First-principles data

Zr6Co5Ir in Cmmm, orthorhombic; r²SCAN; density of states at the Fermi energy including spin-orbit interaction 0.54 per eV per atom; E_coh with spin-orbit coupling 5.69 eV/atom
Ag2SnTeS2 in Imm2, orthorhombic; r2SCAN+rVV10 shifted to the HSE06 gap; computed E_onset − Eg 0.06 eV; direct absorption onset at α = 10 μm⁻¹ 2.03 eV; direct optical absorption coefficient α at λ = 589 nm 11 per μm; theoretical maximum power conversion efficiency of a 0.5 μm thick solar cell from direct absorption 28.4 %
MgHf4S8 in C2/m, monoclinic; r²SCAN; density of states at the Fermi energy including spin-orbit interaction 0.33 per eV per atom; E_coh with spin-orbit coupling 5.54 eV/atom
CsTlZnF4 in P21/m; HSE06; computed lowest direct bandgap 4.75 eV; bandgap calculated with spin–orbit coupling (SOC) 4.50 eV; computed lowest direct bandgap including spin-orbit interaction 4.56 eV
Ca3MgAg in P21/m; r²SCAN; DOS at EF 0.73 per eV per atom
CoAl2Br8 in C2/m; r2SCAN+U+rVV10; hole band mass in a direction inclined at 25° to [001] 4.3 m0; b-axis hole mass mh,b 5.3 m0; hole effective mass mh* at 2° to the [101] axis 11 m0
Mg5CuGa2 in P63/mmc; r²SCAN; closest Cu–Ga contact distance 2.42 Å; closest Mg–Cu contact distance 2.64 Å; closest Mg–Ga contact distance 2.77 Å
Mg4Zn3 in P6/mmm, hexagonal; r²SCAN; K0 56 GPa
CsGaGeO4 in P63, hexagonal; r²SCAN; me* in the ab plane 0.41 m0; electron effective mass along the c axis 0.38 m0
Nb3Ru4Al in P4/mmm, tetragonal; r²SCAN; magnetic polarization J 0.064 T; spin polarization of the density of states at the Fermi level -5 %
NiZnGa4 in P4/mcc, tetragonal; r²SCAN; spectral extent of optical hyperbolicity 0.00 eV; average interband ε₂ between 800 and 2500 nm 50
KTl2ZnF5 in Immm, orthorhombic; HSE06; computed VBM–CBM gap 4.44 eV
Na3PaPu2N6 in C2/m, monoclinic; r²SCAN; closest Pu–N contact distance 2.25 Å; closest Pa–N contact distance 2.27 Å; closest Na–N contact distance 2.65 Å
HfCu3Si2 in C2/m; r²SCAN; real dielectric function ε1(633 nm) 4.6; ε2 at 633 nm 19
C6H5N3O in P21/c; r2SCAN+rVV10; principal EFG component Vzz at the O site -12.5 ×10²¹ V/m²; electric field gradient asymmetry η at the oxygen nucleus 0.76; O quadrupolar coupling constant CQ (absolute value) 7.73 MHz; highest NQR transition frequency for O 2.13 MHz
Sn4As3P in P4/mmm, tetragonal; r²SCAN; average interband ε₂ between 800 and 2500 nm 4.0
Cu2MgSiS4 in Pmn21, orthorhombic; r²SCAN; Cu 3d orbital occupancy per atom 9.8; band center ε_3d − E_VBM of occupied Cu states -1.66 eV; Si 3p orbital occupancy per atom 2.2; S 3p orbital occupancy per atom 4.9; band center ε_3p − E_VBM of occupied S states -4.16 eV
NbV2Sn in Ama2, orthorhombic; r²SCAN; formation energy per atom -0.13 eV/atom
CeNiRhAs2 in P4/nmm, tetragonal; r²SCAN; mean atomic volume 17.6 Å3/atom
CsRbSiTe3 in C2/m, monoclinic; r2SCAN+rVV10; elastic constant C44 2.6 GPa; elastic constant C55 9.1 GPa; elastic constant C66 1.7 GPa; elastic constant C15 6.3 GPa; elastic constant C25 -0.3 GPa; elastic constant C35 -2.4 GPa
Ba3SiS5 in Pnma, orthorhombic; r²SCAN; r2SCAN gap without SOC 3.26 eV
Ca2RhPt3As4 in P-4m2, tetragonal; r²SCAN; average atomic basin volume of calcium from Bader analysis 13.7 Å3; average atomic basin volume of rhodium from Bader analysis 19.5 Å3; average atomic basin volume of platinum from Bader analysis 22.9 Å3; average atomic basin volume of arsenic from Bader analysis 18.3 Å3
Ca4Pt3Au in P4/mmm; r²SCAN; unscreened plasma frequency 4.70 eV; root-mean-square Fermi velocity 9.53 ×10⁵ m/s; ρλ 22.0 ×10⁻¹⁶ Ω m²; lowest Drude plasma frequency 4.66 eV; maximum plasma energy ħω_p 4.72 eV; ρλ along the most favorable axis 21.8 ×10⁻¹⁶ Ω m²
Sr2Pt7ZnP3 in I-4m2; r²SCAN; ρλ product along the least favorable axis 99.2 ×10⁻¹⁶ Ω m²
Rb2LiGaBr6 in Fm-3m, cubic; r2SCAN+rVV10; distance to the convex hull 61 meV atom⁻¹; cohesive energy (E_coh) 3.03 eV/atom; crystal density 4.20 g/cc
Ba2YPt4Sn3 in P-4m2, tetragonal, 119Sn nuclear gamma resonance (NGR) spectrum; r²SCAN; mean isomer shift δ with respect to CaSnO3 or SnO2 1.71 mm/s
Hf6NbIn5 in Cmmm, orthorhombic; r²SCAN; average atomic basin volume of hafnium from Bader analysis 18.4 Å3; average atomic basin volume of niobium from Bader analysis 21.3 Å3; average atomic basin volume of indium from Bader analysis 24.5 Å3
Sc4CNSe2 in P2/m, monoclinic; r²SCAN; K0 129 GPa
manganese sulfate in Pnma, orthorhombic; r2SCAN+U shifted to the HSE06 gap; long-wavelength refractive index 1.66; high-frequency dielectric constant ε∞ 2.74; optical constant n at 589 nm 1.67; optical birefringence (λ → ∞) 0.017; double refraction for 589 nm light 0.017; Abbe number Vd 66
AmSi2O2N2 in P1, triclinic; r2SCAN shifted to the HSE06 gap; computed E_onset − Eg 0.05 eV; direct absorption onset at α = 10 μm⁻¹ 2.24 eV; theoretical maximum power conversion efficiency of a 0.5 μm thick solar cell from direct absorption 29.0 %
Ba2CaPt7Al2 in R-3m, rhombohedral; r²SCAN; DOS at EF 0.32 per eV per atom
Ba6P3O in Cmc21; r2SCAN+rVV10; mean net atomic charge of Ba from Bader analysis 1.25 e; mean net atomic charge of P from Bader analysis -1.97 e; mean net atomic charge of O from Bader analysis -1.47 e